Q: What does HSE give for K2Cd2STeSe (Cm) ((001) plane strained biaxially by -1.5%)?
A: The calculated band gap is 2.17 eV.

Q: What does r²SCAN give for WC-type NbN (P-6m2) (+0.75% shear strain between [1-100] and [0001])?
A: The DOS near E_F (about ±0.2 eV) is 0.090 states/eV per atom, the ΔE vs. the undeformed cell is 0.447 meV per atom and the σ_shear is 1.701 GPa.

Task: estimate the DFT-LDA result for La6Mn2InGaS14 (P3) (AFM, alternating (0001) planes).
Answer: maximum spin magnetic moment on a single atom 4.457 Bohr magnetons

Task: estimate the r²SCAN result for Ba2NiP2 (I4/mmm) (at 2 GPa).
Answer: near-E_F spin polarization -63.58 % and maximum spin magnetic moment on a single atom 0.969 Bohr magnetons

Q: What does r²SCAN give for CoPd5C2 (C2)?
A: The E_form is 0.20 eV/atom.

Task: estimate the GGA-PBEsol result for W3Ru2Ni (P4/mmm).
Answer: minimum optical phonon frequency ω_min at the Γ point (imaginary modes negative) 82.16 cm^-1

Q: What does DFT-LDA give for Heusler FeCo2Ge ((110) plane strained biaxially by -2%) (remark: doubtful: the average over energy may be far from the value at the Fermi level itself, and can even change the other way)?
A: The DOS near E_F (about ±0.2 eV) is 1.398 states/eV per atom.

Task: estimate the HSE result for Y2ZnSi (P4/mmm) (on the lattice of La2ZnSi) (remark: doubtful).
Answer: DOS near E_F (about ±0.2 eV) 0.460 states/eV per atom

Task: estimate the HSE result for Y2AuPd3 (P4mm) (+1.5% strain applied along the [100] axis) (remark: doubtful).
Answer: DOS near E_F (about ±0.2 eV) 0.314 states/eV per atom

Task: estimate the GGA-PBEsol result for KNaBeGeCl6 (R3) ((0001) plane strained biaxially by -2%).
Answer: volume per atom 26.9 A^3/atom

Q: What does HSE give for Ti2Ni2SiGe (P2_1/m) (remark: doubtful: the average over energy may be far from the value at the Fermi level itself, and can even change the other way)?
A: The DOS near E_F (about ±0.4 eV) is 0.225 states/eV per atom.

Task: estimate the r²SCAN result for pyrochlore Sc2Ge2O7.
Answer: E_form -2.82 eV/atom